{"formula": "SiF₂I* dissociation into SiF₂* and I* on the Si-terminated C49-TiSi₂(021) surface (a < c < b)", "xc": "rev-vdW-DF2", "remark": "the surface itself rearranges; an earlier saddle may be higher", "d(Si–I) at the transition state for the bond being cleaved [Å]": 3.68, "magnitude of the TS imaginary frequency with the slab atoms held fixed [1/cm]": 70, "q_ads(TS), net Bader charge [e]": -0.61, "zero-point energy correction to the forward activation energy [eV]": -0.02}
{"formula": "T-phase (P42/nmc) HfO₂ (001) film with 2 layers of metal ions and vacuum on both sides", "case": "orientation given for a 3.6 × 3.6 × 5.2 Å bulk cell, uncapped, in-plane lattice optimized within the film's symmetry, areas referred to the as-cut film", "xc": "r²SCAN+rVV10", "remark": "not checked against measurements; keeps its phase only while its symmetry is held", "lower principal in-plane strain from the bulk's lattice (positive if tensile) [%]": -8.90, "higher principal in-plane strain from the bulk's lattice (positive if tensile) [%]": 9.63, "energy gained by relaxing the in-plane lattice [meV per cation]": 489.9}
{"formula": "dissociation of adsorbed HCN into adsorbed CH and an adsorbed N atom on Si-terminated PtSi(011) (axes b < a < c)", "xc": "harmonic transition-state theory on r²SCAN+rVV10//rev-vdW-DF2", "remark": "the same calculation in rev-vdW-DF2 missed its lab check on barriers; the surface itself rearranges; a lower minimum than the products' lies just after the saddle; a much lower path may exist", "log10 of the reverse reaction rate per site in s⁻¹ at unit coverages and 300 °C": 7.2}
{"formula": "cubic MgO", "sg": "Fm3̄m", "case": "(111) coherent twin boundary with an anion twin plane", "xc": "DFT (r2SCAN)", "remark": "not checked against measurements", "fault energy per unit area [mJ/m²]": 692}
{"formula": "HfF₄ adsorbed on amorphous Si₃N₄ with 4.3 NH₂ and 4.3 NH per nm²", "case": "non-dissociative adsorption, θ = 0.86 nm⁻²", "xc": "ωB97M-V//r²SCAN+rVV10", "remark": "not checked against measurements; one small patch, and a learned potential made the glass; the surface is metastable, as it has a lower form", "binding energy to the surface (negative if bound) [eV]": -2.26}
{"formula": "(Y, Al) co-substituted perovskite SrTiO₃ (4 Y on Sr sites and 4 Al on Ti sites per 8 formula units)", "case": "P1, one SQS, σij = 0", "xc": "r²SCAN+rVV10", "remark": "not checked against measurements", "average Al bond length [Å]": 1.913, "smallest nearest-neighbor distance around Al [Å]": 1.886, "effective co-ordination number of aluminum": 6, "maximum aluminum offset with respect to its site in the ideal structure [Å]": 0.03, "maximum oxygen offset with respect to its site in the ideal structure [Å]": 0.57}
{"formula": "α-PbO₂-type (TiO₂)_8 cell with 2 × In_Ti and 1 × V_O", "case": "lowest-energy configuration found, zero stress", "xc": "r²SCAN+rVV10", "remark": "this method missed its lab check; the α-PbO2-type cell is partly reconstructed; these methods wrongly put other TiO2 phases below rutile; the α-PbO2-type cell's phonons weren't tested", "relative phase energy E − E(rutile) [meV per formula unit]": 5.4}
{"formula": "RuO4 adsorbed on bare Rh(111)", "case": "coverage 1.01 per nm², reacted: split into RuO3 (on Rh) and O (on Rh), 1 Ru-O bond opened", "xc": "r²SCAN+rVV10", "remark": "this method missed its lab check; other products may be lower", "reactive chemisorption energy, gas-phase reference (negative = exothermic) [eV]": -4.09}